At the HSEsol level, pyrochlore Sn2Ta2O7 shows a net spin moment of 0.00 Bohr magnetons per atom. At the HSE06 level, Lu2Si2O7 (No. 92) shows a net spin moment of 0.00 Bohr magnetons per atom. According to r2SCANh, ZnMoN2 (No. 186) has a net spin moment of 0.00 Bohr magnetons per atom. At the r²SCAN level, ordered In1.75Al0.25O3 (No. 142) shows a net spin moment of 0.00 Bohr magnetons per atom. At the HSE06 level, ferroelectric SrBi2Ta2O9 shows a net spin moment of 0.00 Bohr magnetons per atom. According to r²SCAN, Sc10TaNb9O40 (P2) has a net spin moment of 0.00 Bohr magnetons per atom. According to r²SCAN, Fe8Os8Al28Si3 (P2) has a net spin moment of 0.00 Bohr magnetons per atom. According to r2SCAN+rVV10, KBaHfWO6 (No. 216) has a net spin moment of 0.00 Bohr magnetons per atom. According to r2SCANh, Cs2Ge4O9 (P63/m) has a net spin moment of 0.00 Bohr magnetons per atom. At the GGA-PBEsol level, rutile-type ZrO2 shows a net spin moment of 0.00 Bohr magnetons per atom. At the r²SCAN level, Sr2Cd17 (No. 166) shows a net spin moment of 0.00 Bohr magnetons per atom. According to r2SCAN+rVV10, Na3TaSeS3 (No. 161) has a net spin moment of 0.00 Bohr magnetons per atom.